| formula | space group | case | functional | remark | result |
|---|---|---|---|---|---|
| AsS2 | C2/m, No. 12 | uniaxial strain ∥ [010]: +2% | HSE06+D3 | - | theoretical energy gap 1.5 eV |
| MnP2 (manganese diphosphide) | P6/mmm, No. 191 | - | hybrid DFT (HSE06) | not the ground state; doubtful: it includes the strain energy of another functional's geometry | formation energy per atom 0.5 eV per atom |
| LaCu2BiO2Te2 | Cmm2, No. 35 | Cmm2-type ordering | SevenNet-0 (machine-learned potential) | - | highest Γ-point phonon frequency of the simulation cell 405.5 cm^-1; energy per atom referenced to the P4mm atomic arrangement -2.810 meV atom⁻¹ |
| Fe9Co2Pt | P4/mmm, No. 123 | - | DFT-PBEsol | - | magnetization M 2.3 μ_B/atom |